Calculated properties

[PBEsol+DMFT] Pd2CrO6 (space group C2/m, #12): largest long-lived d-shell local moment in the paramagnetic state = 1.963 μ_B, largest equal-time local magnetic moment of any d shell = 2.348 μ_B, quasiparticle mass enhancement factor m*/mb = 3.707
[PBEsol+DMFT] SnNiRhLaAs(1 0 0) slab (space group P4/nmm, #129), d_slab = 4.3 Å: largest long-lived d-shell local moment in the paramagnetic state = 0.081 μ_B, largest equal-time local magnetic moment of any d shell = 1.197 μ_B, quasiparticle mass enhancement factor m*/mb = 1.127
[PBEsol+DMFT] GaCrF4 (space group C2/c, #15), Si_Ga defect, substitution level 1/6: largest long-lived d-shell local moment in the paramagnetic state = 3.928 μ_B, largest equal-time local magnetic moment of any d shell = 3.960 μ_B
[PBEsol+DMFT] MnCu2SiS4 (space group I-42m, #121), V_Si⁰ defect, 32 atoms/cell: largest long-lived d-shell local moment in the paramagnetic state = 4.742 μ_B, largest equal-time local magnetic moment of any d shell = 4.771 μ_B